DFT results

| crystal | system | theory | remark | result |
|---|---|---|---|---|
| Si(001)-(2×1):H surface | band of the rock of SiH2 bonded to two Si (mixed with the rock of GeH2 bonded to two Si; one mode per cell) at the reacting site before the step H* + H* → H2(g) (with both atoms from the first of two neighbouring top atoms that aren't dimerised (SiH-H and GeH-H); each site atom also has an outer H), 2.4 nm² surface cell | GGA-PBEsol | not checked against measurements; less sure, as it couples to atoms that were held | per-cell infrared absorption intensity for light polarized normal to the surface 0.0 km/mol |
| HfO2(-111) (monoclinic, clean surface) | band of the skeletal bend at N bonded to two C and two Hf (mixed with the antisymmetric Hf-N stretch of N bonded to two C and two Hf; skeletal bend at Hf bonded to N and six O; the lower in wavenumber of 2 such; one mode per cell) at the reacting site after the step SiMe3(NMe2) → SiMe3* + NMe2*, 1.3 nm² surface cell | r²SCAN+rVV10 | not checked against measurements; the product may have lower forms; less sure, as it couples to atoms that were held | per-cell infrared absorption intensity for light polarized normal to the surface 5.8 km/mol |
| hydroxylated α-Al2O3(0001) with a bridging OH density of 15.3 nm⁻² | band of the Hf-O stretch of O bonded to C and Hf (one mode per cell) at the reacting site after the step O-H* + Hf(MeCp)2Me(OMe) → O-Hf(MeCp)2(OMe)* + CH4, 1.4 nm² surface cell | r²SCAN+rVV10 | not checked against measurements; the product may have lower forms; less sure, as it couples to atoms that were held | per-cell infrared absorption intensity for light polarized normal to the surface 0.0 km/mol |
| NH2/H-terminated AlN(10-10) (one NH2 on each surface Al, one H on each surface N) | band of the Al-N stretch of NH2 bonded to Al (mixed with the motion of the slab's own bonds; 2 modes per cell) at the reacting site before the step N-H* + HfCl4 → N-HfCl3* + HCl, 0.9 nm² surface cell | r²SCAN+rVV10 | not checked against measurements | per-cell infrared absorption intensity for light polarized normal to the surface 1.4 km/mol |
| otherwise H-covered Ge(001)-2×1, with its top layer of Si | band of the Si-H stretch of SiH2 bonded to two Ge (the lower in wavenumber of 2 such; one mode per cell) at the reacting site before the step Cl* + H* → HCl(g) (with both atoms from the first of two neighbouring top atoms that aren't dimerised (SiH-Cl and SiH-H); each site atom also has an outer H), 2.6 nm² surface cell | GGA-PBEsol | not checked against measurements; rough, from few k-points | IR intensity per cell summed over both in-plane directions 160 km/mol |
| α-cristobalite SiO2(101) surface with 4.9 single silanol groups per nm² | band of the O-H stretch of weakly hydrogen-bonded OH bonded to Si (the higher in wavenumber of 2 such; 2 modes per cell) at the reacting site after the step O-H* + HfCl4 → O-HfCl3* + HCl, 1.6 nm² surface cell | rev-vdW-DF2 | not checked against measurements; the product may have lower forms | per-cell infrared absorption intensity for light polarized normal to the surface 77 km/mol |
| β-Si3N4(0001) (NH2: 6.0 nm⁻², NH: 6.0 nm⁻²) | band of the antisymmetric C-H stretch of CH3 bonded to N (2 modes per cell) at the reacting site after the step N-H* + SiMe2(NMe2)2 → N-SiMe2(NMe2)* + HNMe2, 1.5 nm² surface cell | GGA-PBEsol | not checked against measurements; the product may have lower forms | per-cell infrared absorption intensity for light polarized normal to the surface 2.5 km/mol |
| hydroxylated (010) β-Ga2O3 (OH coverage: 5.8 nm⁻² terminal, 5.8 nm⁻² bridging) | band of the Ga-O stretch of OH bonded to Ga (the highest in wavenumber of 3 such; 4 modes per cell), 1.4 nm² surface cell | GGA-PBEsol | not checked against measurements; rough, from few k-points | IR intensity per cell summed over both in-plane directions 120 km/mol |
| Si0.5Ge0.5(100), with OH on each dimer's Si and H on its Ge, on alternate sides of the row | band of the bend of GeH bonded to two Ge and Si (mixed with the bend of GeH bonded to Ge and two Si; 2 modes per cell), 1.2 nm² cell | GGA-PBEsol | not checked against measurements; one random arrangement of the alloy; rough, from few k-points | IR intensity per cell summed over both in-plane directions 1700 km/mol |
| (111)-oriented bixbyite In2O3 with a hydroxylated surface (bridging OH: 3.4 nm⁻²) | band of the O-H stretch of OH bonded to Hf and In (one mode per cell) at the reacting site after the step O-H* + HfCl4 → O-HfCl3* + HCl, 1.8 nm² surface cell | GGA-PBEsol | not checked against measurements; the product may have lower forms | per-cell infrared absorption intensity for light polarized normal to the surface 0.5 km/mol |
| hydroxylated wurtzite ZnO(10-10), with 3.0 terminal OH, 3.0 bridging OH and 3.0 H2O per nm² | band of the antisymmetric O-H stretch of hydrogen-bonded OH2 bonded to Zn (4 modes per cell), 1.3 nm² cell | GGA-PBEsol | not checked against measurements | per-cell infrared absorption intensity for light polarized normal to the surface 200 km/mol |
| 4H-SiC(0001), with one OH on each top Si atom | band of the Si-O stretch of OH bonded to Si (mixed with the motion of the slab's own bonds; the lower in wavenumber of 2 such; 11 modes per cell), 1.0 nm² cell | r²SCAN+rVV10 | not checked against measurements; an idealized termination | per-cell infrared absorption intensity for light polarized normal to the surface 0.0 km/mol |
| clean Si0.75Ge0.25(001)-2×1 | band of the symmetric Si-Cl stretch of Cl bonded to Si (mixed with the Si-Si stretch of SiH bonded to two Cl and Si; one mode per cell) at the reacting site after the step SiH2Cl2(g) → SiHCl2* + H* (at the two atoms of one dimer (bare Si and bare Si)), 2.4 nm² surface cell | r²SCAN+rVV10 | not checked against measurements; this method's intensities are noisy on Si and Ge, and weak ones by twofold or more; the product may have lower forms | per-cell infrared absorption intensity for light polarized normal to the surface 24 km/mol |